Relaxed structures from a DFT study of Ni(iPr-dad)2 adsorbed on Al-terminated NiAl(100)

They can include metastable forms and reference structures, such as a clean host or a free molecule. Learned potentials proposed many of the starting structures, and made any amorphous part.

A slab (Al72C16H32N4Ni55, net moment 0.8 μB), relaxed in rev-vdW-DF2 with the first 72 atoms held:
179
Lattice="12.2214 0 0 0 12.2214 0 0 0 30" pbc="T T F"
Al 2.037 0 6
Al 6.111 0 6
Al 10.184 0 6
Al 0 2.037 6
Al 4.074 2.037 6
Al 8.148 2.037 6
Al 2.037 4.074 6
Al 6.111 4.074 6
Al 10.184 4.074 6
Al 0 6.111 6
Al 4.074 6.111 6
Al 8.148 6.111 6
Al 2.037 8.148 6
Al 6.111 8.148 6
Al 10.184 8.148 6
Al 0 10.184 6
Al 4.074 10.184 6
Al 8.148 10.184 6
Ni 0 0 7.44
Ni 4.074 0 7.44
Ni 8.148 0 7.44
Ni 2.037 2.037 7.44
Ni 6.111 2.037 7.44
Ni 10.184 2.037 7.44
Ni 0 4.074 7.44
Ni 4.074 4.074 7.44
Ni 8.148 4.074 7.44
Ni 2.037 6.111 7.44
Ni 6.111 6.111 7.44
Ni 10.184 6.111 7.44
Ni 0 8.148 7.44
Ni 4.074 8.148 7.44
Ni 8.148 8.148 7.44
Ni 2.037 10.184 7.44
Ni 6.111 10.184 7.44
Ni 10.184 10.184 7.44
Al 2.037 0 8.881
Al 6.111 0 8.881
Al 10.184 0 8.881
Al 0 2.037 8.881
Al 4.074 2.037 8.881
Al 8.148 2.037 8.881
Al 2.037 4.074 8.881
Al 6.111 4.074 8.881
Al 10.184 4.074 8.881
Al 0 6.111 8.881
Al 4.074 6.111 8.881
Al 8.148 6.111 8.881
Al 2.037 8.148 8.881
Al 6.111 8.148 8.881
Al 10.184 8.148 8.881
Al 0 10.184 8.881
Al 4.074 10.184 8.881
Al 8.148 10.184 8.881
Ni 0 0 10.321
Ni 4.074 0 10.321
Ni 8.148 0 10.321
Ni 2.037 2.037 10.321
Ni 6.111 2.037 10.321
Ni 10.184 2.037 10.321
Ni 0 4.074 10.321
Ni 4.074 4.074 10.321
Ni 8.148 4.074 10.321
Ni 2.037 6.111 10.321
Ni 6.111 6.111 10.321
Ni 10.184 6.111 10.321
Ni 0 8.148 10.321
Ni 4.074 8.148 10.321
Ni 8.148 8.148 10.321
Ni 2.037 10.184 10.321
Ni 6.111 10.184 10.321
Ni 10.184 10.184 10.321
Al 0.006 2.054 11.749
Al 2.044 0.004 11.753
Al 4.077 2.042 11.757
Al 8.144 2.043 11.787
Al 2.015 4.078 11.754
Al 6.111 4.077 11.766
Al 10.171 4.094 11.789
Al 4.075 6.127 11.764
Al 8.148 6.085 11.789
Al 12.189 6.12 11.794
Al 6.111 8.146 11.788
Al 10.201 8.124 11.787
Al 2.037 8.156 11.798
Al 0.007 10.178 11.762
Al 4.092 10.187 11.783
Al 8.154 10.169 11.778
Al 6.111 12.211 11.777
Al 10.184 12.209 11.758
Ni 4.05 0.043 13.203
Ni 0.041 0.054 13.19
Ni 2.039 2.043 13.211
Ni 6.095 2.009 13.247
Ni 10.218 2.032 13.178
Ni 4.007 4.059 13.193
Ni 2.002 6.097 13.204
Ni 8.173 8.094 13.201
Ni 2.084 10.227 13.246
Ni 12.219 4.063 13.252
Ni 6.14 6.154 13.294
Ni 4.117 8.195 13.326
Ni 10.176 10.127 13.251
Ni 6.159 10.152 13.27
Ni 8.13 12.183 13.255
Ni 8.131 4.096 13.353
Ni 10.102 6.126 13.394
Ni 12.189 8.161 13.357
Al 10.207 0.009 14.533
Al 6.03 4.057 14.511
Al 4.039 6.106 14.521
Al 0.034 10.262 14.517
Al 0.007 2.03 14.637
Al 4.055 2.05 14.647
Al 8.172 1.99 14.609
Al 10.185 4.018 14.612
Al 2.026 4.072 14.635
Al -0.001 6.097 14.62
Al 2.051 8.156 14.621
Al 4.106 10.256 14.647
Al 6.082 12.21 14.633
Al 2.05 0.038 14.651
Al 6.149 8.175 14.737
Al 8.172 10.18 14.679
Al 8.086 6.096 14.829
Al 10.159 8.139 14.756
H 11.246 10.071 16.313
C 7.21 8.081 16.537
C 8.305 9.193 16.491
N 9.703 8.634 16.63
N 7.76 6.684 16.68
H 5.042 5.327 16.768
H 6.976 3.835 16.882
H 11.353 4.556 16.915
C 10.718 9.575 17.194
H 8.106 9.877 17.329
H 12.208 7.997 17.356
H 6.57 8.292 17.41
H 9.564 11.435 17.36
H 5.038 6.961 17.495
C 5.435 5.941 17.599
Ni 9.573 6.894 17.613
H 8.492 4.321 17.686
C 7.399 4.415 17.723
C 6.965 5.875 17.686
H 11.742 2.38 17.892
H 1.375 4.154 17.855
C 11.83 8.848 17.943
C 11.462 4.517 18.017
H 0.946 5.879 17.992
C 10.21 10.785 17.972
H 0.448 9.544 18.109
H 10.065 2.849 18.252
C 0.694 4.868 18.346
H 11.081 11.385 18.276
C 11.118 3.092 18.457
H 5.015 5.513 18.525
N 10.547 5.551 18.54
H 7.036 3.943 18.649
H 7.234 6.308 18.659
H 11.476 8.466 18.911
H 9.663 10.501 18.878
H 8.066 9.244 19.217
H 0.87 4.825 19.432
H 11.313 2.93 19.528
N 9.091 7.474 19.514
C 10.363 5.555 19.863
H 6.295 7.644 19.851
C 8.276 8.573 20.064
C 9.57 6.593 20.379
H 10.823 4.813 20.52
C 6.924 8.105 20.623
H 10.058 9.607 20.811
H 6.373 8.966 21.032
C 9.037 9.367 21.138
H 7.066 7.375 21.435
H 8.51 10.307 21.359
H 9.385 6.667 21.457
H 9.108 8.797 22.076

A slab (Al72C16H32N4Ni55, net moment 0.8 μB), relaxed in rev-vdW-DF2 with the first 72 atoms held:
179
Lattice="12.2214 0 0 0 12.2214 0 0 0 30" pbc="T T F"
Al 2.037 0 6
Al 6.111 0 6
Al 10.184 0 6
Al 0 2.037 6
Al 4.074 2.037 6
Al 8.148 2.037 6
Al 2.037 4.074 6
Al 6.111 4.074 6
Al 10.184 4.074 6
Al 0 6.111 6
Al 4.074 6.111 6
Al 8.148 6.111 6
Al 2.037 8.148 6
Al 6.111 8.148 6
Al 10.184 8.148 6
Al 0 10.184 6
Al 4.074 10.184 6
Al 8.148 10.184 6
Ni 0 0 7.44
Ni 4.074 0 7.44
Ni 8.148 0 7.44
Ni 2.037 2.037 7.44
Ni 6.111 2.037 7.44
Ni 10.184 2.037 7.44
Ni 0 4.074 7.44
Ni 4.074 4.074 7.44
Ni 8.148 4.074 7.44
Ni 2.037 6.111 7.44
Ni 6.111 6.111 7.44
Ni 10.184 6.111 7.44
Ni 0 8.148 7.44
Ni 4.074 8.148 7.44
Ni 8.148 8.148 7.44
Ni 2.037 10.184 7.44
Ni 6.111 10.184 7.44
Ni 10.184 10.184 7.44
Al 2.037 0 8.881
Al 6.111 0 8.881
Al 10.184 0 8.881
Al 0 2.037 8.881
Al 4.074 2.037 8.881
Al 8.148 2.037 8.881
Al 2.037 4.074 8.881
Al 6.111 4.074 8.881
Al 10.184 4.074 8.881
Al 0 6.111 8.881
Al 4.074 6.111 8.881
Al 8.148 6.111 8.881
Al 2.037 8.148 8.881
Al 6.111 8.148 8.881
Al 10.184 8.148 8.881
Al 0 10.184 8.881
Al 4.074 10.184 8.881
Al 8.148 10.184 8.881
Ni 0 0 10.321
Ni 4.074 0 10.321
Ni 8.148 0 10.321
Ni 2.037 2.037 10.321
Ni 6.111 2.037 10.321
Ni 10.184 2.037 10.321
Ni 0 4.074 10.321
Ni 4.074 4.074 10.321
Ni 8.148 4.074 10.321
Ni 2.037 6.111 10.321
Ni 6.111 6.111 10.321
Ni 10.184 6.111 10.321
Ni 0 8.148 10.321
Ni 4.074 8.148 10.321
Ni 8.148 8.148 10.321
Ni 2.037 10.184 10.321
Ni 6.111 10.184 10.321
Ni 10.184 10.184 10.321
Al 0.006 2.054 11.75
Al 2.044 0.005 11.753
Al 4.076 2.043 11.757
Al 8.144 2.042 11.787
Al 2.016 4.077 11.754
Al 6.112 4.077 11.766
Al 10.171 4.094 11.789
Al 4.077 6.127 11.763
Al 8.149 6.084 11.79
Al 12.189 6.121 11.793
Al 6.112 8.145 11.789
Al 10.201 8.124 11.787
Al 2.038 8.158 11.797
Al 0.007 10.178 11.762
Al 4.092 10.186 11.783
Al 8.154 10.169 11.779
Al 6.111 12.21 11.777
Al 10.183 12.209 11.758
Ni 4.051 0.042 13.201
Ni 0.041 0.055 13.19
Ni 2.039 2.044 13.213
Ni 6.096 2.007 13.244
Ni 10.216 2.032 13.178
Ni 4.008 4.06 13.195
Ni 2.004 6.099 13.198
Ni 8.175 8.093 13.202
Ni 2.085 10.227 13.247
Ni 12.218 4.065 13.253
Ni 6.141 6.151 13.295
Ni 4.118 8.195 13.328
Ni 10.177 10.127 13.251
Ni 6.16 10.15 13.271
Ni 8.13 12.183 13.258
Ni 8.132 4.095 13.352
Ni 10.104 6.124 13.395
Ni 12.19 8.162 13.356
Al 10.209 0.009 14.534
Al 6.033 4.053 14.512
Al 4.038 6.106 14.521
Al 0.034 10.263 14.518
Al 0.007 2.031 14.634
Al 4.057 2.049 14.647
Al 8.17 1.99 14.61
Al 10.185 4.018 14.614
Al 2.026 4.074 14.634
Al 0.003 6.099 14.619
Al 2.052 8.156 14.621
Al 4.107 10.257 14.647
Al 6.082 12.209 14.634
Al 2.05 0.039 14.651
Al 6.152 8.173 14.737
Al 8.174 10.178 14.681
Al 8.087 6.093 14.831
Al 10.16 8.137 14.755
H 11.257 10.063 16.315
C 7.215 8.08 16.537
C 8.311 9.19 16.493
N 9.708 8.63 16.629
N 7.764 6.682 16.683
H 5.053 5.279 16.77
H 7.055 3.845 16.89
H 11.419 4.58 16.895
C 10.724 9.569 17.195
H 8.114 9.873 17.332
H 9.58 11.436 17.348
H 5.029 6.945 17.419
H 12.213 7.992 17.363
H 6.574 8.29 17.41
C 5.43 5.934 17.576
Ni 9.583 6.88 17.604
C 6.96 5.883 17.688
H 1.432 4.18 17.848
H 8.499 4.347 17.808
C 7.406 4.428 17.762
H 11.813 2.393 17.863
C 11.833 8.843 17.948
C 11.515 4.528 17.997
H 0.993 5.899 18.015
C 10.213 10.781 17.969
H 0.45 9.539 18.117
H 10.125 2.849 18.181
C 0.743 4.88 18.347
H 11.083 11.376 18.287
C 11.171 3.097 18.417
H 4.999 5.545 18.514
N 10.588 5.55 18.523
H 6.977 3.953 18.658
H 7.209 6.338 18.656
H 11.476 8.46 18.915
H 9.649 10.5 18.866
H 8.06 9.209 19.226
H 0.911 4.818 19.434
H 11.338 2.928 19.491
N 9.112 7.452 19.512
C 10.421 5.556 19.849
H 6.318 7.597 19.914
C 8.296 8.546 20.073
C 9.618 6.582 20.373
H 10.902 4.824 20.502
C 6.962 8.068 20.668
H 10.083 9.603 20.777
H 6.415 8.926 21.086
C 9.071 9.354 21.126
H 8.54 10.29 21.352
H 9.448 6.655 21.453
H 7.132 7.344 21.479
H 9.168 8.791 22.066

A slab (Al72C16H32N4Ni55, net moment 0.8 μB), relaxed in rev-vdW-DF2 with the first 72 atoms held:
179
Lattice="12.2214 0 0 0 12.2214 0 0 0 30" pbc="T T F"
Al 2.037 0 6
Al 6.111 0 6
Al 10.184 0 6
Al 0 2.037 6
Al 4.074 2.037 6
Al 8.148 2.037 6
Al 2.037 4.074 6
Al 6.111 4.074 6
Al 10.184 4.074 6
Al 0 6.111 6
Al 4.074 6.111 6
Al 8.148 6.111 6
Al 2.037 8.148 6
Al 6.111 8.148 6
Al 10.184 8.148 6
Al 0 10.184 6
Al 4.074 10.184 6
Al 8.148 10.184 6
Ni 0 0 7.44
Ni 4.074 0 7.44
Ni 8.148 0 7.44
Ni 2.037 2.037 7.44
Ni 6.111 2.037 7.44
Ni 10.184 2.037 7.44
Ni 0 4.074 7.44
Ni 4.074 4.074 7.44
Ni 8.148 4.074 7.44
Ni 2.037 6.111 7.44
Ni 6.111 6.111 7.44
Ni 10.184 6.111 7.44
Ni 0 8.148 7.44
Ni 4.074 8.148 7.44
Ni 8.148 8.148 7.44
Ni 2.037 10.184 7.44
Ni 6.111 10.184 7.44
Ni 10.184 10.184 7.44
Al 2.037 0 8.881
Al 6.111 0 8.881
Al 10.184 0 8.881
Al 0 2.037 8.881
Al 4.074 2.037 8.881
Al 8.148 2.037 8.881
Al 2.037 4.074 8.881
Al 6.111 4.074 8.881
Al 10.184 4.074 8.881
Al 0 6.111 8.881
Al 4.074 6.111 8.881
Al 8.148 6.111 8.881
Al 2.037 8.148 8.881
Al 6.111 8.148 8.881
Al 10.184 8.148 8.881
Al 0 10.184 8.881
Al 4.074 10.184 8.881
Al 8.148 10.184 8.881
Ni 0 0 10.321
Ni 4.074 0 10.321
Ni 8.148 0 10.321
Ni 2.037 2.037 10.321
Ni 6.111 2.037 10.321
Ni 10.184 2.037 10.321
Ni 0 4.074 10.321
Ni 4.074 4.074 10.321
Ni 8.148 4.074 10.321
Ni 2.037 6.111 10.321
Ni 6.111 6.111 10.321
Ni 10.184 6.111 10.321
Ni 0 8.148 10.321
Ni 4.074 8.148 10.321
Ni 8.148 8.148 10.321
Ni 2.037 10.184 10.321
Ni 6.111 10.184 10.321
Ni 10.184 10.184 10.321
Al 8.146 10.168 11.749
Al 2.04 0.016 11.774
Al 10.194 0.008 11.764
Al 4.057 2.032 11.779
Al 8.147 2.048 11.763
Al 12.217 2.048 11.782
Al 2.031 4.081 11.786
Al 6.117 4.067 11.794
Al 10.168 4.093 11.796
Al 4.069 6.097 11.756
Al 8.183 6.102 11.793
Al 12.213 6.132 11.796
Al 2.025 8.145 11.764
Al 6.122 8.149 11.756
Al 10.191 8.119 11.8
Al 0.002 10.175 11.789
Al 4.077 10.181 11.754
Al 6.108 12.218 11.752
Ni 6.067 1.998 13.235
Ni 12.195 4.117 13.209
Ni 6.144 6.132 13.194
Ni 4.108 8.162 13.188
Ni 2.064 10.224 13.22
Ni 6.111 10.185 13.221
Ni 10.16 10.175 13.195
Ni 4.113 12.176 13.212
Ni 8.126 12.172 13.171
Ni 0.027 0.028 13.27
Ni 1.993 2.077 13.264
Ni 10.206 2.082 13.267
Ni 4.033 4.03 13.298
Ni 2.002 6.088 13.299
Ni 8.123 8.174 13.254
Ni 8.193 4.069 13.383
Ni 10.277 6.061 13.435
Ni 12.205 8.112 13.36
Al 8.118 1.953 14.51
Al 4.109 6.115 14.504
Al 2.084 8.19 14.512
Al 2.083 0.013 14.627
Al 4.049 1.976 14.64
Al 6.085 4.07 14.602
Al 8.142 6.144 14.596
Al 6.091 8.155 14.641
Al 10.156 8.184 14.634
Al 4.089 10.168 14.648
Al 8.144 10.203 14.633
Al 12.215 10.217 14.61
Al 6.118 12.195 14.649
Al 10.169 12.204 14.555
Al 0.004 2.028 14.698
Al 2.008 4.059 14.714
Al 10.223 4.042 14.797
Al 0.064 6.118 14.861
H 9.58 1.789 16.454
C 12.133 3.025 16.514
C 0.988 4.154 16.526
N 10.73 3.554 16.67
N 0.393 5.528 16.722
H 2.949 7.284 16.713
H 8.134 3.939 16.942
H 8.401 6.717 16.935
H 3.192 5.548 17.099
H 0.615 8.332 17.053
C 9.796 2.545 17.257
H 0.137 2.359 17.358
H 1.671 3.955 17.372
C 2.717 6.484 17.439
H 7.69 2.415 17.747
C 8.473 3.188 17.67
C 1.212 6.333 17.697
H 7.821 9.002 17.695
Ni 10.856 5.227 17.752
H 9.575 8.71 17.831
H 6.196 7.023 17.851
C 8.343 6.919 18.03
C 0.594 7.701 17.959
H 11.157 1.06 18.169
C 8.589 8.416 18.225
H 11.77 7.609 18.29
C 10.326 1.73 18.432
H 6.783 5.432 18.398
H 3.209 6.777 18.381
C 6.94 6.516 18.488
H 8.577 3.682 18.647
H 1.148 5.758 18.626
N 9.437 6.137 18.628
H 1.166 8.229 18.739
H 9.507 1.098 18.809
H 10.633 2.41 19.236
H 8.551 8.675 19.295
H 1.023 3.887 19.45
H 6.744 6.815 19.529
N 11.407 4.825 19.681
C 9.421 6.008 19.958
C 0.397 4.23 20.292
C 10.499 5.308 20.52
H 1.309 6.22 20.536
H 11.917 2.175 20.646
H 8.627 6.429 20.58
C 1.183 5.283 21.095
C 0.13 3.018 21.195
H 2.179 4.896 21.356
H 1.079 2.678 21.636
H 10.581 5.188 21.605
H 11.675 3.279 22.022
H 0.657 5.522 22.031

A slab (Al72C16H32N4Ni55, net moment 0.9 μB), relaxed in rev-vdW-DF2 with the first 72 atoms held:
179
Lattice="12.2214 0 0 0 12.2214 0 0 0 30" pbc="T T F"
Al 2.037 0 6
Al 6.111 0 6
Al 10.184 0 6
Al 0 2.037 6
Al 4.074 2.037 6
Al 8.148 2.037 6
Al 2.037 4.074 6
Al 6.111 4.074 6
Al 10.184 4.074 6
Al 0 6.111 6
Al 4.074 6.111 6
Al 8.148 6.111 6
Al 2.037 8.148 6
Al 6.111 8.148 6
Al 10.184 8.148 6
Al 0 10.184 6
Al 4.074 10.184 6
Al 8.148 10.184 6
Ni 0 0 7.44
Ni 4.074 0 7.44
Ni 8.148 0 7.44
Ni 2.037 2.037 7.44
Ni 6.111 2.037 7.44
Ni 10.184 2.037 7.44
Ni 0 4.074 7.44
Ni 4.074 4.074 7.44
Ni 8.148 4.074 7.44
Ni 2.037 6.111 7.44
Ni 6.111 6.111 7.44
Ni 10.184 6.111 7.44
Ni 0 8.148 7.44
Ni 4.074 8.148 7.44
Ni 8.148 8.148 7.44
Ni 2.037 10.184 7.44
Ni 6.111 10.184 7.44
Ni 10.184 10.184 7.44
Al 2.037 0 8.881
Al 6.111 0 8.881
Al 10.184 0 8.881
Al 0 2.037 8.881
Al 4.074 2.037 8.881
Al 8.148 2.037 8.881
Al 2.037 4.074 8.881
Al 6.111 4.074 8.881
Al 10.184 4.074 8.881
Al 0 6.111 8.881
Al 4.074 6.111 8.881
Al 8.148 6.111 8.881
Al 2.037 8.148 8.881
Al 6.111 8.148 8.881
Al 10.184 8.148 8.881
Al 0 10.184 8.881
Al 4.074 10.184 8.881
Al 8.148 10.184 8.881
Ni 0 0 10.321
Ni 4.074 0 10.321
Ni 8.148 0 10.321
Ni 2.037 2.037 10.321
Ni 6.111 2.037 10.321
Ni 10.184 2.037 10.321
Ni 0 4.074 10.321
Ni 4.074 4.074 10.321
Ni 8.148 4.074 10.321
Ni 2.037 6.111 10.321
Ni 6.111 6.111 10.321
Ni 10.184 6.111 10.321
Ni 0 8.148 10.321
Ni 4.074 8.148 10.321
Ni 8.148 8.148 10.321
Ni 2.037 10.184 10.321
Ni 6.111 10.184 10.321
Ni 10.184 10.184 10.321
Al 6.116 0.008 11.752
Al 0.016 2.045 11.772
Al 4.075 2.049 11.78
Al 8.147 2.037 11.753
Al 2.031 4.073 11.785
Al 6.102 4.072 11.777
Al 10.189 4.085 11.767
Al 4.064 6.119 11.778
Al 8.158 6.106 11.789
Al 12.196 6.116 11.792
Al 6.097 8.142 11.758
Al 10.209 8.139 11.791
Al 2.018 8.167 11.79
Al 0.009 10.156 11.802
Al 4.06 10.184 11.766
Al 8.165 10.191 11.752
Al 2.044 12.211 11.796
Al 10.187 12.202 11.75
Ni 4.112 0.031 13.239
Ni 8.155 0.004 13.232
Ni 6.152 2.005 13.212
Ni 10.169 1.991 13.151
Ni 8.124 4.05 13.239
Ni 1.999 6.137 13.188
Ni 8.146 8.175 13.181
Ni 6.149 10.22 13.162
Ni 12.211 12.212 13.201
Ni 2.061 2.055 13.302
Ni 0.027 4.111 13.294
Ni 4.043 4.114 13.253
Ni 6.079 6.095 13.264
Ni 4.016 8.137 13.278
Ni 10.161 10.211 13.271
Ni 10.222 6.092 13.385
Ni 0.038 8.071 13.406
Ni 2.053 10.133 13.384
Al 10.163 3.979 14.53
Al 6.126 8.175 14.534
Al 4.157 10.215 14.538
Al 2.041 0.012 14.625
Al 6.138 -0.001 14.649
Al 10.193 0.03 14.624
Al 8.164 2.023 14.645
Al 12.202 2.017 14.582
Al 4.13 2.059 14.629
Al 6.096 4.038 14.628
Al 8.106 6.123 14.604
Al 10.145 8.17 14.584
Al 8.118 10.189 14.633
Al 12.202 10.2 14.614
Al 2.062 4.085 14.695
Al 4.069 6.116 14.676
Al 0.031 6.061 14.823
Al 2.033 8.101 14.797
H 3.834 9.236 16.344
C 2.007 5.119 16.499
C 3.096 6.231 16.49
H 11.887 3.761 16.623
N 0.612 5.645 16.712
N 2.494 7.606 16.695
H 10.214 5.818 16.849
H 10.433 8.461 16.875
H 5.38 7.64 17.132
C 3.436 8.638 17.232
H 2.252 4.43 17.318
H 3.785 6.023 17.32
C 11.972 4.603 17.356
H 1.816 10.051 17.532
H 9.757 10.78 17.485
C 10.57 5.138 17.639
H 9.853 4.304 17.714
H 8.207 8.75 17.715
H 11.52 10.555 17.663
Ni 0.825 7.299 17.854
C 4.733 8.146 17.87
C 10.347 8.738 17.956
C 2.712 9.692 18.063
C 10.537 10.252 18.057
H 5.289 9.018 18.248
H 3.38 10.556 18.22
H 8.822 7.234 18.418
C 8.946 8.326 18.414
H 1.196 3.377 18.503
C 0.288 3.977 18.646
H 10.56 5.691 18.588
N 11.466 8.062 18.623
H 4.581 7.446 18.7
H 11.735 3.299 19.038
H 3.019 5.188 19.05
H 2.388 9.298 19.036
H 10.476 10.569 19.111
H 0.481 4.755 19.397
H 8.71 8.713 19.417
N 1.346 7.146 19.811
C 11.391 7.955 19.947
H 3.356 7.503 20.022
C 3.083 5.384 20.126
H 4.127 5.24 20.444
C 2.626 6.804 20.462
H 10.511 8.265 20.515
H 2.46 4.642 20.648
C 0.32 7.469 20.588
H 0.357 7.403 21.677
C 2.689 7.026 21.975
H 3.72 6.846 22.312
H 2.417 8.053 22.256
H 2.038 6.327 22.523
